{"compound": "a Si dangling bond (backed by two N and one O) near the interface of Si4O5N2 on Si(001)", "system": "1.9 Å into the amorphous Si4O5N2 from interface 1, total charge 0, reaction: Si• + H2O → Si-OH + H", "method": "r2SCAN + transition-state theory with a kT/h prefactor", "remark": "one path at one site in one model; an end point may not be fully relaxed; more than one step, with one saddle converged; not checked against measurements", "log10 of the zero-point-corrected reverse rate per second (at 125 °C)": 5.0, "log10 of the zero-point-corrected reverse rate per second (at 400 °C)": 8.5}
{"compound": "oxygen vacancy near the a-HfO2/a-In3GaZn2O8 interface", "system": "1.2 Å into the amorphous In3GaZn2O8 from interface 1, total charge +1, reaction: H in the O vacancy → the vacancy + H on a nearby anion", "method": "HISS + transition-state theory with a kT/h prefactor", "remark": "one path at one site in one model; the products have a lower arrangement; not checked against measurements", "log10 of the zero-point-corrected reverse rate per second (at 125 °C)": 5.2, "log10 of the zero-point-corrected reverse rate per second (at 400 °C)": 8.6}
{"compound": "missing O atom near the interface of amorphous SiO2 with amorphous InGaZnO4, atomistic model 2", "system": "0.5 Å into the amorphous InGaZnO4 from interface 2, total charge +2, reaction: H in the O vacancy + H on a nearby anion → the vacancy + H2", "method": "HSE06 + transition-state theory with a kT/h prefactor", "remark": "one path at one site in one model; an end point may not be fully relaxed; more than one step, with one saddle converged; the path dips below its end; not checked against measurements", "log10 of the zero-point-corrected reverse rate per second (at 125 °C)": -16.4, "log10 of the zero-point-corrected reverse rate per second (at 400 °C)": -4.2}
{"compound": "an N dangling bond (backed by two Si and one Al) near the interface of Si3N4 on the polar faces of Al0.25Ga0.75N", "system": "1.2 Å into the amorphous Si3N4 from interface 1, the metal face, (0001), of Al0.25Ga0.75N against Si3N4, total charge 0, reaction: N• + H2 → N-H + H", "method": "RPBE + transition-state theory with a kT/h prefactor", "remark": "one path at one site in one model; the released atom ends up bonded, not free; an end point may not be fully relaxed; not checked against measurements", "log10 of the zero-point-corrected reverse rate per second (at 125 °C)": 8.1, "log10 of the zero-point-corrected reverse rate per second (at 400 °C)": 10.3}
{"compound": "an As dangling bond (backed by one Al, one Ga and one In) near the interface of Al2O3 on As-terminated In0.5Ga0.5As(001)", "system": "1.1 Å into the In0.5Ga0.5As from interface 1, the upper As-terminated (001) face of In0.5Ga0.5As against Al2O3, total charge 0, reaction: among the atoms of As• + HF, a step that breaks F-H and forms As-H", "method": "LC-ωPBE + transition-state theory with a kT/h prefactor", "remark": "one path at one site in one model; a more direct path may be much lower; not checked against measurements", "log10 of the zero-point-corrected reverse rate per second (at 125 °C)": 1.7, "log10 of the zero-point-corrected reverse rate per second (at 400 °C)": 6.5}
{"compound": "O vacancy near the interface of amorphous Al2O3 on the (001) surface of bixbyite In2O3", "system": "1.2 Å into the amorphous Al2O3 from interface 1, total charge 0, reaction: the O vacancy + H2 → 2 H on its cations", "method": "r2SCAN + transition-state theory with a kT/h prefactor", "remark": "one path at one site in one model; an end point may not be fully relaxed; not checked against measurements", "log10 of the zero-point-corrected reverse rate per second (at 125 °C)": 0.5, "log10 of the zero-point-corrected reverse rate per second (at 400 °C)": 5.8}
{"compound": "oxygen vacancy near the a-HfO2/a-InGa3Zn2O8 interface", "system": "0.2 Å into the amorphous HfO2 from interface 1, total charge 0, reaction: the O vacancy + H2 → 2 H on its cations", "method": "HSE06 + transition-state theory with a kT/h prefactor", "remark": "one path at one site in one model; may include a change elsewhere in the stack; the products have a lower arrangement; not checked against measurements", "log10 of the zero-point-corrected reverse rate per second (at 125 °C)": 2.4, "log10 of the zero-point-corrected reverse rate per second (at 400 °C)": 6.9}
{"compound": "a Si dangling bond (backed by two Si and one O) near the interface of HfO2 on Si(001)", "system": "0.4 Å into the Si from interface 1, the upper (001) face of Si against HfO2, total charge 0, reaction: Si• + HF → Si-F + H", "method": "r2SCAN + transition-state theory with a kT/h prefactor", "remark": "one path at one site in one model; the released atom ends up bonded, not free; an end point may not be fully relaxed; more than one step, with one saddle converged; not checked against measurements", "log10 of the zero-point-corrected reverse rate per second (at 125 °C)": -5.0, "log10 of the zero-point-corrected reverse rate per second (at 400 °C)": 2.6}
{"compound": "near-interface Si dangling bond with three C back-bonds at nitrided SiO2 on polar-face 4H-SiC", "system": "0.7 Å into the 4H-SiC from interface 1, the Si face, (0001), of 4H-SiC against nitrided SiO2, total charge 0, reaction: Si• + HF → Si-F + H", "method": "HISS + transition-state theory with a kT/h prefactor", "remark": "one path at one site in one model; the products have a lower arrangement; not checked against measurements", "log10 of the zero-point-corrected reverse rate per second (at 125 °C)": -2.2, "log10 of the zero-point-corrected reverse rate per second (at 400 °C)": 4.2}
{"compound": "Si DB with Si_2O backbonding near the SiO2/Si(001) interface", "system": "1.2 Å into the Si from interface 1, total charge 0, reaction: Si• + H2O → Si-OH + H", "method": "LC-ωPBE + transition-state theory with a kT/h prefactor", "remark": "one path at one site in one model; the released atom ends up bonded, not free; an end point may not be fully relaxed; more than one step, with one saddle converged; not checked against measurements", "log10 of the zero-point-corrected reverse rate per second (at 125 °C)": -3.0, "log10 of the zero-point-corrected reverse rate per second (at 400 °C)": 3.7}
{"compound": "oxygen vacancy near the a-HfO2/a-SiO2 interface", "system": "2.0 Å into the amorphous HfO2 from interface 1, total charge +1, reaction: H in the O vacancy → the vacancy + H on a nearby anion", "method": "HISS + transition-state theory with a kT/h prefactor", "remark": "one path at one site in one model; the products have a lower arrangement; not checked against measurements", "log10 of the zero-point-corrected reverse rate per second (at 125 °C)": 8.3, "log10 of the zero-point-corrected reverse rate per second (at 400 °C)": 10.4}
{"compound": "an O vacancy near the interface of Al2O3 on Al0.25Ga0.75N(0001)", "system": "1.1 Å into the amorphous Al2O3 from interface 2, the N face, (000-1), of Al0.25Ga0.75N against Al2O3, total charge +1, reaction: H in the O vacancy → the vacancy + H on a nearby anion", "method": "HISS + transition-state theory with a kT/h prefactor", "remark": "one path at one site in one model; the products have a lower arrangement; not checked against measurements", "log10 of the zero-point-corrected reverse rate per second (at 125 °C)": 1.0, "log10 of the zero-point-corrected reverse rate per second (at 400 °C)": 6.1}
{"compound": "dangling bond on a silicon atom with two Si and one O nearest neighbors, in the vicinity of the interface of the Si(001)/SiO2/HfO2 stack", "system": "0.6 Å into the Si from interface 1, the upper (001) face of Si against SiO2, total charge 0, reaction: Si-H + HCl → Si-Cl + H2", "method": "HSE06 + transition-state theory with a kT/h prefactor", "remark": "one path at one site in one model; the products have a lower arrangement; not checked against measurements", "log10 of the zero-point-corrected reverse rate per second (at 125 °C)": -10.9, "log10 of the zero-point-corrected reverse rate per second (at 400 °C)": -0.9}
{"compound": "regular network O atom close to the interface of amorphous Al2O3 on amorphous InGaZn4O7", "system": "3.0 Å into the amorphous Al2O3 from interface 2, total charge +1, reaction: O-H → H on another O, sought towards the channel's middle", "method": "HISS + transition-state theory with a kT/h prefactor", "remark": "one path at one site in one model; not checked against measurements", "log10 of the zero-point-corrected reverse rate per second (at 125 °C)": 1.1, "log10 of the zero-point-corrected reverse rate per second (at 400 °C)": 6.1}
{"compound": "three-coordinated Si bonded to one Ge, one O and one Si near the interface of HfO2/SiO2 on Si0.75Ge0.25(001) biaxially strained to Si", "system": "0.6 Å into the Si0.75Ge0.25 from interface 1, the upper (001) face of Si0.75Ge0.25 against SiO2, total charge +1, reaction: Si-H + H on an anion → bare Si + H2", "method": "r2SCAN + transition-state theory with a kT/h prefactor", "remark": "one path at one site in one model; the same calculation in HSE06 missed its lab check", "log10 of the zero-point-corrected reverse rate per second (at 125 °C)": 8.4, "log10 of the zero-point-corrected reverse rate per second (at 400 °C)": 10.5}
{"compound": "regular network O atom close to the interface of amorphous Al2O3 on amorphous InGa3Zn2O8", "system": "1.2 Å into the amorphous Al2O3 from interface 2, total charge +1, reaction: O-H → H on another O, sought towards the channel's middle", "method": "HISS + transition-state theory with a kT/h prefactor", "remark": "one path at one site in one model; the products have a lower arrangement; not checked against measurements", "log10 of the zero-point-corrected reverse rate per second (at 125 °C)": -2.5, "log10 of the zero-point-corrected reverse rate per second (at 400 °C)": 4.1}
{"compound": "Ge dangling bond back-bonded to three Ge atoms near the GeO2/Ge(001) interface", "system": "1.5 Å into the Ge from interface 2, total charge 0, reaction: Ge• + HF → Ge-F + H", "method": "RPBE + transition-state theory with a kT/h prefactor", "remark": "one path at one site in one model; the released atom ends up bonded, not free; more than one step, with one saddle converged; not checked against measurements", "log10 of the zero-point-corrected reverse rate per second (at 125 °C)": 5.7, "log10 of the zero-point-corrected reverse rate per second (at 400 °C)": 8.9}
{"compound": "near-interface trivalent silicon (two N back bonds, one O back bond), Si2N2O on Si(001)", "system": "3.4 Å into the amorphous Si2N2O from interface 2, total charge +1, reaction: Si-H + H on an anion → bare Si + H2", "method": "HSE06 + transition-state theory with a kT/h prefactor", "remark": "one path at one site in one model; the bonds that change differ from those named; not checked against measurements", "log10 of the zero-point-corrected reverse rate per second (at 125 °C)": 3.4, "log10 of the zero-point-corrected reverse rate per second (at 400 °C)": 7.5}
{"compound": "silicon dangling bond backed by two Si and one O near the interface of SiO2 on Si0.75Ge0.25(001) biaxially strained to Si", "system": "0.7 Å into the Si0.75Ge0.25 from interface 2, total charge 0, reaction: Si-H + HF → Si-F + H2", "method": "r2SCAN + transition-state theory with a kT/h prefactor", "remark": "one path at one site in one model; an end point may not be fully relaxed; the products have a lower arrangement; not checked against measurements", "log10 of the zero-point-corrected reverse rate per second (at 125 °C)": -5.3, "log10 of the zero-point-corrected reverse rate per second (at 400 °C)": 2.4}
{"compound": "Si₂Ge≡Ge• centre near the SiO2/relaxed Si0.5Ge0.5(001) interface", "system": "0.9 Å into the Si0.5Ge0.5 from interface 1, total charge 0, reaction: Ge• + HF → Ge-F + H", "method": "RPBE + transition-state theory with a kT/h prefactor", "remark": "one path at one site in one model; the released atom ends up bonded, not free; the products have a lower arrangement; not checked against measurements", "log10 of the zero-point-corrected reverse rate per second (at 125 °C)": 3.7, "log10 of the zero-point-corrected reverse rate per second (at 400 °C)": 7.7}
{"compound": "regular network O atom close to the interface of amorphous Al2O3 on amorphous InGaZnO4", "system": "2.5 Å into the amorphous InGaZnO4 from interface 2, total charge +1, reaction: O-H → H on another O, sought towards the channel's middle", "method": "HSE06 + transition-state theory with a kT/h prefactor", "remark": "one path at one site in one model; not checked against measurements", "log10 of the zero-point-corrected reverse rate per second (at 125 °C)": 7.3, "log10 of the zero-point-corrected reverse rate per second (at 400 °C)": 9.8}